r²SCAN+U shifted to the HSE06 gap gives Co2IrO6 (No. 136) a real part of the refractive index at 589 nm with the electric field perpendicular to c of 4.59 and a c-axis refractive index at 589 nm of 4.96. r²SCAN+rVV10 shifted to the HSE06 gap predicts that TlPuS2 (No. 194) has a real part of the refractive index at 589 nm with the electric field perpendicular to c of 2.79 and a c-axis refractive index at 589 nm of 2.54. r²SCAN shifted to the HSE06 gap predicts that BaCu(SO4)2 (No. 2) has a n (λ = 589 nm, E at 54° to b) of 1.64, a refractive index (589 nm, 32° from c) of 1.70 and a refractive index n at 13° from [100] (λ = 589 nm) of 1.72. r²SCAN+rVV10 shifted to the HSE06 gap predicts that C15H14N2 (No. 43) has a refractive index along the a axis at 589 nm of 1.67, a refractive index along the b axis at 589 nm of 1.79 and a c-axis refractive index at 589 nm of 2.67. r²SCAN shifted to the HSE06 gap predicts that SrMgGe2O6 (No. 15) has a refractive index (589 nm, 17° from c) of 1.75, a refractive index along the b axis at 589 nm of 1.77 and a refractive index n at 33° from [100] (λ = 589 nm) of 1.79. r²SCAN+rVV10 shifted to the HSE06 gap predicts that C12H8N4O9 (No. 2) has a n (λ = 589 nm, E at 43° to b) of 1.70, a refractive index n at 39° from [100] (λ = 589 nm) of 1.97 and a refractive index (589 nm, 37° from c) of 2.23. r²SCAN shifted to the HSE06 gap gives Gd3AlS6 (Cmc21) a refractive index along the a axis at 589 nm of 2.55, a refractive index along the b axis at 589 nm of 2.48 and a c-axis refractive index at 589 nm of 2.53. r²SCAN+rVV10 shifted to the HSE06 gap predicts that Rb2AgBi (No. 63) has a refractive index along the a axis at 589 nm of 3.48, a refractive index along the b axis at 589 nm of 4.51 and a c-axis refractive index at 589 nm of 4.02. r²SCAN shifted to the HSE06 gap predicts that Sr2VO4Cl (No. 57) has a refractive index along the a axis at 589 nm of 1.88, a refractive index along the b axis at 589 nm of 1.84 and a c-axis refractive index at 589 nm of 1.86. r²SCAN shifted to the HSE06 gap with spin–orbit coupling gives Na3BaSr2Bi3 (Amm2) a refractive index along the a axis at 589 nm of 3.44, a refractive index along the b axis at 589 nm of 3.80 and a c-axis refractive index at 589 nm of 3.83. r²SCAN+rVV10 shifted to the HSE06 gap gives PbC10N2H8Br2 (C2/m) a refractive index (589 nm, 29° from c) of 1.80, a refractive index along the b axis at 589 nm of 2.07 and a refractive index n at 22° from [100] (λ = 589 nm) of 2.09. r²SCAN shifted to the HSE06 gap gives BaAgZnF7 (No. 14) a refractive index n at 26° from [100] (λ = 589 nm) of 1.86, a refractive index along the b axis at 589 nm of 1.89 and a refractive index (589 nm, 29° from c) of 1.94. r²SCAN shifted to the HSE06 gap predicts that Mg3HgS4 (No. 31) has a refractive index along the a axis at 589 nm of 2.24, a refractive index along the b axis at 589 nm of 2.22 and a c-axis refractive index at 589 nm of 2.24. r²SCAN shifted to the HSE06 gap predicts that Tl2NpO4 (No. 139) has a real part of the refractive index at 589 nm with the electric field perpendicular to c of 2.33 and a c-axis refractive index at 589 nm of 2.37. r²SCAN shifted to the HSE06 gap with spin–orbit coupling predicts that Cs4USe5 (No. 79) has a real part of the refractive index at 589 nm with the electric field perpendicular to c of 2.44 and a c-axis refractive index at 589 nm of 2.43. r²SCAN+U shifted to the HSE06 gap predicts that NaSrCrF6 (No. 14) has a refractive index n at 43° from [100] (λ = 589 nm) of 1.47, a refractive index along the b axis at 589 nm of 1.47 and a refractive index (589 nm, 47° from c) of 1.48.